Simulation summary

## Al₅Ni₂Te₂ in P3̄m1, No. 164
r2SCAN, for the best-conducting or the mean polarisation results
remark: above a zero of ε1 at 1.39 eV that is too damped to count
lowest plasmon resonance energy (max-conductivity or avg. polarization): 16.75 eV

## ScHO in Pnma, No. 62
HSE06 hybrid DFT results
magnetic moment: 0.00 Bohr magnetons per atom

## Zn₃Ca₂Ba₂As₃F₅ in P4/nmm, No. 129
HSE06 hybrid DFT results
computed E_g: 1.38 eV

## Ga₂CaAs₂ in R3̄m, No. 166
r2SCAN+rVV10 results
mass density: 4.83 g/cm³
decomposition energy (negative if stable): -22 meV per atom
cohesive energy: 3.65 eV atom⁻¹
experiment: Ga2CaAs2 (trigonal): density 4.793 g/cm³ (200 K, calculated from X-ray cell)

## TiZrSc₂Y₂Ca₂O₁₂ in Pc, No. 7
r2SCAN meta-GGA results
formation energy: -3.68 eV atom⁻¹

## Al₄Cr in Im3̄m, No. 229
r2SCAN meta-GGA results
shear modulus: 71 GPa
modulus of elasticity: 171 GPa

## CrLa₃S₆ in Pnnm, No. 58
time-dependent r2SCAN results
position of the main maximum of −Im(1/ε) in TD-DFT: 26.2 eV

## NbHgHSe₂ in P6̄m2, No. 187
r2SCAN+rVV10 results
computed E_g: 0.76 eV

## HfGe in Cmcm, No. 63
r2SCAN meta-GGA results
formation energy: -0.67 eV atom⁻¹

## ZrSn3O8 in Pmn21
r2SCAN meta-GGA results
BTE-calculated LTC along the a axis at 300 K using r2SCAN: 33.88 W/m-K
κ_lat,b (300 K, BTE, r2SCAN): 21.45 W/m-K
c-axis κ_lat at 300 K from first-principles Boltzmann transport (r²SCAN): 21.62 W/m-K
r2SCAN BTE mean free path Λ_50 at 50% thermal conductivity accumulation at 300 K: 60.8 nm
r2SCAN-BTE orientationally averaged lattice thermal conductivity at 300 K in the isotopically pure limit: 26.49 W/m-K
four-phonon contribution to the total scattering rate of heat-carrying phonons at 300 K (BTE, r2SCAN): 4.0 %

## WHo₆O₁₂ in R3̄, No. 148
r2SCAN meta-GGA results
mass density: 9.00 g/cm³
decomposition energy (negative if stable): -16 meV per atom

## ScAgO₂ in Pna2₁, No. 33
an optimally tuned hybrid (PBE-based) results
tuned fraction of short-range exact exchange: 39.5 %
spatial spread of the Wannier orbital on which the hybrid functional is tuned: 0.76 Å²

## Ga₂PtTe₄ in I4/m, No. 87
HSE06+D3 results
computed minimum vertical gap between the valence and conduction bands: 1.38 eV
computed fundamental gap including spin–orbit effects: 0.91 eV
mass density: 7.48 g/cm³
decomposition energy (negative if stable): 89 meV per atom

## YLaCS in R3m, No. 160
HSE06 hybrid DFT results
magnetic moment: 0.00 Bohr magnetons per atom

## VTa₃Sr₄O₁₂ in P4/mnc, No. 128
r2SCAN meta-GGA results
computed E_g: 0.00 eV

## TlNi3ScHf3Te8 in P3m1, temperature: 300
HSE06 hybrid DFT results
BTE-calculated κ_latt in the direction of easiest heat flow at 300 K (DFT-HSE06): 1.02 W/m-K
mean phonon thermal conductivity κ_ph at 300 K for isotopically pure material (Boltzmann transport, HSE06): 0.72 W/m-K
4-phonon scattering normalised by total scattering for heat-transporting modes at 300 K (phonon Boltzmann equation, HSE06 hybrid DFT): 19.7 %
κ-weighted median phonon MFP (HSE06, BTE, 300 K): 21.9 nm
lattice contribution to the a-axis thermal conductivity at 300 K (HSE06 + BTE): 1.02 W/m-K
HSE06 phonon thermal conductivity in the b direction at 300 K from Boltzmann transport theory: 1.02 W/m-K

## KLi7(O2)4 in P-3m1
r2SCAN meta-GGA results
mass density: 2.48 g/cm³
cohesive energy: 3.62 eV atom⁻¹

## PdMg₅Y in Cmcm, No. 63
r2SCAN meta-GGA results
average volume per atom: 22.1 Å³ per atom

## Fe₄ZrY in F4̄3m, No. 216
r2SCAN meta-GGA results
formation energy: -0.08 eV atom⁻¹

## Ta₆Ca₄O₁₉ in I23, No. 197, (110) face
r2SCAN meta-GGA results
E_surf: 1.04 J/m^2

## WY₂O₆ in P2₁2₁2₁, No. 19
r2SCAN, quasi-harmonic to first order results
α_V/3 at 300 K (r2SCAN): 6.7 ppm/°C
mean α_L (r²SCAN, 300–1000 K): 7.8 ppm/°C
r2SCAN Grüneisen parameter γ at 300 K: 1.19
(∂P/∂T)_V at 300 K (r2SCAN): 2.90 MPa/K

## Sc₂Si₂O₇ in P1̄, No. 2
r2SCAN+rVV10 results
computed minimum vertical gap between the valence and conduction bands: 4.63 eV

## Y₄Ba₃O₉ in R3, No. 146
GGA-PBEsol results
shear modulus: 48 GPa
modulus of elasticity: 126 GPa

## ZnV2O4 in Fd-3m, temperature: 300
Boltzmann equation in PET-OMat, on a structure that the potential relaxed and DFT didn't results
direction-averaged lattice thermal conductivity at 300 K from the phonon BTE with a machine-learning interatomic potential: 17.39 W/m-K
BTE-calculated κ_latt in the direction of easiest heat flow at 300 K (ML interatomic potential): 17.39 W/m-K
MLIP-BTE phonon thermal conductivity at 300 K, minimised over all directions: 17.39 W/m-K
lattice thermal conductivity anisotropy ratio κ_max/κ_min at 300 K (BTE, machine-learned potential): 1.00
mean lattice contribution to the thermal conductivity at 300 K with all elements monoisotopic (Boltzmann equation, machine-learnt potential): 17.67 W/m-K
average fractional linewidth Γ/ω at T = 300 K from the phonon BTE with an ML potential: 1.41 %